First-principles data

With rev-vdW-DF2, we obtain for I atom adsorbed on Ir(111) at an I precoverage of 5.8 nm⁻² (surface cell area 1.03 nm²) a total net Bader charge summed over the adsorbate atoms of 0.06 e, an adsorption-induced work function shift Δφ of 0.14 eV and an upper end of the adsorbate's harmonic vibrational spectrum of 130 cm-1. Calculations on Rh(CH₂CHCH)(ads) on Rh(100) with rev-vdW-DF2 yield a total net Bader charge summed over the adsorbate atoms of -0.12 e, a ΔWF on adsorption, 1.16 nm² per adsorbate of -0.59 eV and an upper end of the adsorbate's harmonic vibrational spectrum of 3083 cm-1. With rev-vdW-DF2, we obtain for CCCC* on Al/Ru-terminated RuAl(110) a total net Bader charge summed over the adsorbate atoms of -1.98 e, a ΔWF on adsorption, 1.01 nm² per adsorbate of 0.22 eV and an upper end of the adsorbate's harmonic vibrational spectrum of 1513 cm-1. With rev-vdW-DF2, we obtain for adsorbed MoO₂I₂ on Mo(321) with preadsorbed B at 16.2 atoms/nm² (surface cell area 1.11 nm²) (remark: it may split as it lands; the search may have missed a lower arrangement of the layer) a total net Bader charge summed over the adsorbate atoms of -1.68 e, an adsorption-induced work function shift Δφ of 0.47 eV and an upper end of the adsorbate's harmonic vibrational spectrum of 698 cm-1. With rev-vdW-DF2, we obtain for SiH₃SiH₂/CoSi₂(111) (Si termination, PF₃ precoverage 1.8 nm⁻²) (surface cell area 1.12 nm²) (remark: an adsorbed state may be short-lived) a total net Bader charge summed over the adsorbate atoms of -0.08 e, an adsorption-induced work function shift Δφ of -0.34 eV and an upper end of the adsorbate's harmonic vibrational spectrum of 2172 cm-1.